When C6Si5Ta (P-4m2) is calculated with PET-MAD-S 1.6 (machine-learned potential), the shear modulus (Hill average) is 129.8 GPa, the Young's modulus (Hill average) is 322.3 GPa, the elastic constant C11 is 437.3 GPa, the elastic constant C12 is 36.88 GPa, the elastic constant C13 is 142.7 GPa and the elastic constant C33 is 352.7 GPa.